DFT results

HSE06+D3 predicts that a nanosheet of I6InY (space group C2) (1-layer-thick film) has a calculated band gap of 2.77 eV.
rVV10 predicts that a neutral Se vacancy (site 2 of 3) in Hf4SSe3Te4 (space group Pm) (24-atom cell) has a density of states within about 0.4 eV of the Fermi level of 0.357 states/eV per atom.
r2SCAN+rVV10 gives a neutral Se vacancy (V_Se) (4-fold site) in CrRh2Se4 (space group P-1) (28-atom supercell) a density of states within about 0.4 eV of the Fermi level of 0.379 states/eV per atom, a spin polarisation near the Fermi level of -6.17 %, a net spin moment of the cell of 0.469 μB and a largest spin moment on one atom of 3.446 μB.
PBEsol+D3(BJ) gives the Au2SrZn2(100) surface (space group I4/mmm) (6.3 Å thin film) a work function of 3.68 eV.
vdW-DF-cx predicts that the Al3BN2P2(11-20) surface (space group P3m1) (6.6 Å thin film) has an electron affinity of 3.48 eV.
PBEsol gives a neutral Sb vacancy (site 2 of 6) in InGaAl2Sb4 (space group Amm2) (32-atom cell, from the pure elements) a formation energy of 2.66 eV.
r2SCAN+D3(BJ)-ATM gives the ordered Ba2Si0.5Ge0.5(11-20) surface (space group R-3m) (5.5 Å thin film) a surface energy of 0.50 J/m2.
HSE06 predicts that the S2SeZn3(110) surface (space group Cmc21) (7.6 Å thin film) has a surface energy of 0.38 J/m2.
r2SCAN+SOC predicts that a neutral Hf vacancy (site 1 of 4) in Hf4Zr2C3N3 (space group Pmm2) (24-atom cell) has a density of states within about 0.4 eV of the Fermi level of 0.152 states/eV per atom.
vdW-DF2 gives the Ag8In(100) surface (space group I4/mmm) (8.7 Å thin film) a density of states within about 0.2 eV of the Fermi level of 0.334 states/eV per atom.
PET-OMAD-S (machine-learned potential) predicts that a neutral Ge-on-Pt antisite defect (Ge_Pt) (site 3 of 3) in Ca2Ge3NiPt4 (space group P-4m2) (30-atom simulation cell, with respect to the elemental phases) has a formation energy of 0.67 eV.
PBEsol+DMFT predicts that Co10NiPtAl4 (space group Imm2) has a calculated band gap of 0.00 eV.
r2SCAN+rVV10 gives a neutral Al-on-Co antisite in CoAl2 (space group P4/mmm) (24-atom cell, Al-rich) a formation energy of 1.36 eV.
vdW-DF2 gives Sc2C (space group P-3m1) a density of states within about 0.4 eV of the Fermi level of 0.896 states/eV per atom.
r2SCAN gives a neutral Zr vacancy (V_Zr) in Ni4Si2Zr3 (space group P31m) (27-atom supercell) a mean outward shift of the defect site's first shell of neighbours of -0.056 Å and a largest shift of a host atom of 0.410 Å.
PBEsol predicts that the AuBr6Cs2Cu(100) surface (space group I4/mmm) (15.1 Å thin film) has a surface energy of 0.12 J/m2.
OFR2 gives a neutral Au vacancy (site 2 of 5) in Au12AgZn3 (space group P4/mmm) (32-atom cell, from the pure elements) (remark: doubtful: it includes the strain energy of another functional's geometry) a formation energy of 0.59 eV.
PBEsol gives Ga7P2As3Sb2 (space group R3m) an elastic constant C33 of 135.6 GPa, an elastic constant C44 of 35.03 GPa, a Poisson's ratio (Hill average) of 0.256 and a Vickers hardness (empirical estimate) of 5.750 GPa.
PBEsol gives a neutral Ge vacancy (V_Ge) (site 6 of 8) in Ge8Mo2RuTa (space group Pm) (24-atom supercell) a density of states within about 0.4 eV of the Fermi level of 0.417 states/eV per atom.
PBEsol0+SOC gives ordered GeS0.4Se0.4Te0.2 (space group R3m) a calculated widest gap near the Fermi level of 0.830 eV and a calculated gap between filled and empty levels of 0.830 eV.
PBEsol gives Ge substituting for Pt in L12 CrPt3 (space group Pm-3m) (4.17% Ge) a lattice constant a of 3.865 Å, a mean distance from the doped site to its 12 nearest neighbours of 2.720 Å and a change in volume per atom of 0.236 %.
r2SCAN gives the TaW2(001) surface (space group C2/m) (12.1 Å thin film) a calculated band gap of 0.00 eV.
PBEsol predicts that Ga substituting for Cr (4-fold site) in Cr23C6 (space group Fm-3m) (1 in 23) has a density of states within about 0.4 eV of the Fermi level of 0.885 states/eV per atom.
GW (G₀W₀@r2SCAN) gives P substituting for O in ReOCl4 (space group I4) (1 in 5) a calculated widest gap near the Fermi level of 2.476 eV and a calculated gap between filled and empty levels of 2.476 eV.
HSE06 predicts that BaGe2Rh3 (space group Imma) has a density of states within about 0.4 eV of the Fermi level of 0.310 states/eV per atom.
r2SCAN+D3(BJ) predicts that ordered GaSe0.25S0.75 (space group Cm) (remark: doubtful) has an electron effective mass of 0.43 m_e.
r2SCAN gives Cu substituting for Pb in Pb3Ga3Ge2SbO14 (space group P321) (1 in 6) a substitution energy of 2.63 eV.
PBEsol gives an Al-for-Fe substitution (Al_Fe) in Fe2Ge2Y (space group I4/mmm) (sublattice concentration 1/10) a lattice constant a of 3.926 Å, a lattice constant c of 10.19 Å, a mean distance from the doped site to its 4 nearest neighbours of 2.465 Å and a change in volume per atom of 1.503 %.
AM05 predicts that the monoclinic wolframite-type CuO4W(001) surface (7.5 Å thin film) (remark: not the ground state; doubtful) has a work function of 7.35 eV.
rVV10 predicts that a sheet of InGeTe3 (space group R-3) (1 layer) has an electron effective mass of 0.10 m_e.
PBEsol gives Pb substituting for V in scheelite-type ScVO4 (space group I41/a) (10% Pb) a net spin moment of the cell of 1 μB and a largest spin moment on one atom of 0.088 μB.
r2SCAN+rVV10 gives Pb3Se2Te (space group P-3m1) (remark: doubtful: it includes the strain energy of another functional's geometry) a formation energy of -0.61 eV/atom.